A Zn–Si defect pair (ZnIn–SiIn) in c-indium(III) oxide (charge 0, C1 symmetry, local vibrational mode: the highest of 4 found about its light atoms, mainly a stretch of O-Si) was studied in DFT-r2SCAN (remark: the structure may be metastable in r2SCAN), where its proportion of the vibrational mode's kinetic energy localised on the silicon of the defect equals 0.47, its mode kinetic energy fraction on O at 1.66 Å from the defect's Si equals 0.41, its mode kinetic energy fraction on O at 1.69 Å from the defect's Si equals 0.04, its mode kinetic energy fraction on O at 1.70 Å from the defect's Si equals 0.03 and its displacement angle θ relative to ⟨111⟩ (defect Si) equals 12 deg.

An Y–C defect pair (YAl–CN) in wurtzite aluminum nitride (P63mc) (charge +3, C1 symmetry, local vibrational mode: the only one, mainly a stretch of N-C) was studied in DFT-r2SCAN (remark: the structure may be metastable in r2SCAN), where its proportion of the vibrational mode's kinetic energy localised on the carbon of the defect equals 0.58, its mode kinetic energy fraction on N at 1.40 Å from the defect's C equals 0.39 and its inclination to the c axis of the motion of the carbon atom in the defect equals 30 deg.

A H–vacancy defect pair (H_i–V_O) in tetragonal STO (I4/mcm) (charge +1, Cs but nearly C2v symmetry, local vibrational mode: the 3rd highest of 3, a bend or wag of H across its bonds to Ti and Ti) was studied in DFT-r2SCAN (remark: the perfect host has unstable modes in r2SCAN; the H fills the vacancy; may lie within the host's longitudinal optical band), where its proportion of the vibrational mode's kinetic energy localised on the hydrogen of the defect equals 0.93 and its inclination to the c axis of the motion of the hydrogen atom in the defect equals 79 deg.

Within DFT-r2SCAN, Al on Zn's site next to a vacancy of Zn in wurtzite ZnO (P63mc) (charge -1, C1 symmetry, local vibrational mode: the 3rd highest of 7 found about its light atoms) (remark: the defect has a further local mode, which wasn't calculated) is found to have a proportion of the vibrational mode's kinetic energy localised on the aluminum of the defect of 0.34, a KE(O)/KE(mode) for O at 1.80 Å from defect Al (higher ratio of 2 such atoms) of 0.28, a proportion of the vibrational mode's kinetic energy carried by an O neighbour 1.80 Å away from the Al of the defect (lesser share of 2 such neighbours) of 0.25 and an inclination to the c axis of the motion of the aluminum atom in the defect of 40 deg.

Within DFT-r2SCAN, a N–Mg defect pair (NP–MgIn) in zinc-blende indium phosphide (charge -1, C3v symmetry, local vibrational mode: the 4th highest of 4, 2-fold degenerate, in a phonon gap) is found to have a proportion of the vibrational mode's kinetic energy localised on the magnesium of the defect of 0.45, a largest single-atom fractional contribution to the mode kinetic energy among the 3 P neighbors 2.60 Å away from the Mg of the defect of 0.07, a fraction of the mode's kinetic energy on a P atom 2.60 Å from the defect's Mg atom (2nd largest fraction among 3 such atoms) of 0.06, a kinetic energy fraction of the mode localised on the 3rd largest contributor of the 3 P neighbours at 2.60 Å from the defect Mg of 0.06, a normalised kinetic energy distribution (KED) weight of the In atom contributing more to the mode out of 2 nearby of 0.04 and a modal KE fraction (nearby In, lower value of 2) of 0.03.

A B–B defect pair (BMg–BMg) in rock-salt magnesium oxide (charge -1, C2v symmetry, local vibrational mode: the 5th highest of 5, mostly of atoms other than the defect's B and B) was studied in DFT-r2SCAN (remark: may lie within the host's longitudinal optical band), where its KE(O)/KE(mode) for O at 1.45 Å from defect B (higher ratio of 2 such atoms) equals 0.06, its proportion of the vibrational mode's kinetic energy carried by an O neighbour 1.45 Å away from the B of the defect (lesser share of 2 such neighbours) equals 0.06 and its fraction of the mode's kinetic energy on a Mg atom 2.38 Å from the defect's B atom equals 0.02.

Be on B's site next to interstitial H in h-BN (P63/mmc) (at the measured lattice, charge 0, Cs symmetry, local vibrational mode: the only one, mainly a stretch of N-H) was studied in DFT-r2SCAN, where its proportion of the vibrational mode's kinetic energy localised on the hydrogen of the defect equals 0.94, its mode kinetic energy fraction on N at 1.03 Å from the defect's H equals 0.06 and its inclination to the c axis of the motion of the hydrogen atom in the defect equals 25 deg.

A vacancy–N defect pair (VAl–NO) in θ-aluminum oxide (charge +4, at a 3-fold site of O, Cs symmetry, local vibrational mode: the 3rd highest of 3, mostly of atoms other than the defect's N) was studied in DFT-r2SCAN (remark: the structure may be metastable in r2SCAN), where its kinetic energy distribution (KED) fraction for the most strongly contributing of 3 O atoms located 1.25 Å from the defect N equals 0.36, its fractional contribution to the mode's kinetic energy from the 2nd largest contributor of 3 oxygen atoms 1.25 Å from the defect's nitrogen equals 0.35 and its kinetic energy distribution (KED) fraction for the 3rd most contributing of 3 O atoms located 1.25 Å from the defect N equals 0.28.